Calculated properties

r2SCAN on HSE06 geometries gives Sn on Si's site next to Zn on Si's site in diamond cubic Si [Fd-3m] (charge -1, spin 1/2, about C3v symmetry, nucleus: Si with 1 Zn at 2.33 Å and 3 Si at 2.33 to 2.35 Å, 3.83 Å from the atom with the most spin, mean of 3 alike) (remark: the isotropic part lacks core polarization) an isotropic hyperfine interaction with the ²⁹Si nucleus of -10.9 MHz and an anisotropic ²⁹Si hyperfine constant b (A∥ = a + 2b) of -3.26 MHz.